Q: What does r²SCAN give for the (111) surface of rubidium potassium aluminum oxide (Rb2KAlO3) (space group Cmme, #67)?
A: The E_vac − E_VBM is 2.3 eV.

Q: What does r²SCAN give for the (021) surface of Sc-Ni-Al compound Sc3Ni3Al (space group Cmcm, #63) (ISPIN = 1)?
A: The surface formation energy is 1.6 J m⁻².

Q: What does r²SCAN give for the (1-20) surface of yttrium zirconium oxide (Y4Zr3O12) (space group P-1, #2)?
A: The surface formation energy is 1.1 J m⁻².

Q: What does PBEsol+DMFT at 600 K with a fixed double counting, paramagnetic give for titanium zinc nitride (Ti3ZnN) (space group Cmcm, #63)?
A: The DMFT-calculated electronic gap of the paramagnet is 0.0 eV, the effective mass enhancement from dynamical mean-field theory is 1.18, the DMFT electronic specific heat coefficient per formula unit is 10.9 mJ/(mol K²), the maximum instantaneous local moment along a single axis (DMFT) is 1.62 μ_B and the largest long-lived local moment along one axis in paramagnetic DMFT is 0.10 μ_B.

Task: estimate the r²SCAN result for the Ac-Ni-Zn compound AcNiZn2 (space group Cmcm, #63).
Answer: ΔHf -0.3 eV/atom

Task: estimate the r²SCAN result for strontium copper zinc oxide (Sr9Cu2Zn4O14) (space group C2/m, #12).
Answer: ε_elec from r2SCAN 3.91

Task: estimate the diffusion Monte Carlo on cohesion (with LDA's fixed nodes, against r²SCAN+rVV10) result for CHCl3 (space group Pnma).
Answer: DMC correction to the cohesive energy -0.08 eV/atom

Task: estimate the r²SCAN result for strontium bismuth osmium oxide (Sr2BiOsO6) (space group C2/m, #12).
Answer: G-modulus 34 GPa and Young's modulus (Y) 96 GPa